Q: What does DFT (r2SCAN) give for HfMn3Ga8 (P3m1)?
A: The DOS near EF (about ±0.4 eV) is 0.393 states/eV per atom, the spin polarization near the Fermi level is -9.90 % and the maximum spin magnetic moment on a single atom is 3.969 Bohr magnetons.

Q: What does DFT (PBEsol) give for ScNi2B2C (I4/mmm)?
A: The DOS near EF (about ±0.4 eV) is 0.446 states/eV per atom, the polycrystalline shear modulus in the Voigt-Reuss-Hill approximation is 74.12 GPa, the E_VRH is 199.3 GPa, the stiffness matrix element C11 is 283.2 GPa, the stiffness matrix element C12 is 205.9 GPa and the stiffness matrix element C13 is 140.3 GPa.

Q: What does vdW-DF3-opt2 give for monoclinic Au₈Zn₂In (C2/m, no. 12)?
A: The DOS near EF (about ±0.4 eV) is 0.279 states/eV per atom.

Task: estimate the DFT (PBEsol) result for hexagonal Ti₄GaC₃ (P6₃/mmc, no. 194) (-2% isotropic strain within the (0001) plane).
Answer: DOS near EF (about ±0.4 eV) 0.275 states/eV per atom, total energy per atom referenced to zero strain 13.91 meV/atom and average of the two in-plane principal stresses (tension taken as positive) -9.790 GPa

Q: What does HSE06+D3(BJ) give for monoclinic ZrW₂MoSe₃S₅ (Pm, no. 6) (uniaxially strained by +1% along [100], zero transverse strain) (remark: doubtful: the average over energy may be far from the value at the Fermi level itself, and can even change the other way)?
A: The DOS near EF (about ±0.4 eV) is 0.156 states/eV per atom.

Task: estimate the DFT (r2SCAN) result for monoclinic BaSrCu₃O₅ (Pm, no. 6).
Answer: DOS near EF (about ±0.4 eV) 0.256 states/eV per atom

Task: estimate the DFT (PBEsol) result for skutterudite EuRu₄Sb₁₂.
Answer: DOS near EF (about ±0.4 eV) 0.825 states/eV per atom, spin polarization near the Fermi level 33.22 % and maximum spin magnetic moment on a single atom 6.541 Bohr magnetons

Q: What does DFT (r2SCAN) give for rhombohedral Pt₆Te₅S (R32, no. 155) (at the lattice parameters of Pd₆Te₅S)?
A: The DOS near EF (about ±0.4 eV) is 0.518 states/eV per atom.